Calculated properties

* rhombohedral FeMnSSe in R3m, #160: PBE (remark: doubtful: it includes the strain energy of another functional's geometry) enthalpy of formation -0.2 eV atom⁻¹
* L12 TaIr3 in Pm-3m: PBEsol (remark: doubtful: it includes the strain energy of another functional's geometry) enthalpy of formation -0.7 eV atom⁻¹